Simulation summary

[r²SCAN+rVV10 with HSE06 band edges] monoclinic As2Se3 (P21/c), Cr on As's site, on the 4e site with 3 Se neighbours at a mean 2.42 Å (remark: less sure for a partly filled d or f shell; this method missed its lab check): (+/0) charge transition level above the VBM = 0.16 eV, (+/0) charge transition level below the CBM = 1.84 eV, (0/-) charge transition level above the VBM = 1.41 eV, (0/-) charge transition level below the CBM = 0.59 eV
[r²SCAN ΔSCF on r²SCAN+rVV10 geometries] α-cristobalite SiO2(101) with 4.9 single silanols per nm², Zr atom (in C9H17N2O3Zr; bonded to 2 N and 5 C, and to O of the surface) of the adsorbed product of the step O-Zr(C5H5)(NMe2)2* + O3 → O-Zr(C5H5)(NMe2)(NMeCH2-OOOH)* (earlier: ZrCp(NMe2)3 binds at O-H and loses NMe2 as HNMe2), coverage 0.61 per nm² (remark: not checked against measurements; the product may have lower forms; less sure for a transition metal in a compound): Zr 3d5/2 CLS relative to gas-phase ZrCp(NMe2)3 reference (Zr bonded to 3 N and 5 C) = 1.21 eV
[transition-state theory on rev-vdW-DF2//r²SCAN+rVV10] pristine Co(0001) surface, reaction NMe2* + H* → HNMe2 (ligand's removal by adsorbed hydrogen; following HNMe2 → NMe2* + H*), 0.84 nm² supercell (remark: not checked against measurements): log10(k/s⁻¹) at 100 °C = -1.7, log10(k/s⁻¹) at 200 °C = 1.5, log10(k/s⁻¹) at 300 °C = 3.6, log10(k/s⁻¹) at 400 °C = 5.1
[r²SCAN+rVV10] (NH2 + H)/Si(100)-(2×1) with one pair on every dimer and all pairs oriented alike along the row, band of the C-C stretch of CH3 bonded to C (mixed with the N-C stretch of CH2 bonded to C and N; the lower in wavenumber of 2 such; 2 modes per cell) at the reacting site after the step N-H* + Hf(NEtMe)4 → N-Hf(NEtMe)3* + HNEtMe, 1.2 nm² surface cell (remark: the product may have lower forms): harmonic band position averaged over modes with intensities as weights = 883 cm⁻¹, harmonic frequency with H replaced by D = 732 cm⁻¹